{"formula": "Co₅WSi₄", "sg": "No. 123", "xc": "DFT (PBEsol)", "polycrystalline transverse sound velocity [km/s]": 2.937, "ΘD (elastic) [K]": 444.5}
{"formula": "IrSn", "sg": "No. 166", "xc": "optB88-vdW", "polycrystalline transverse sound velocity [km/s]": 1.800, "ΘD (elastic) [K]": 228.1}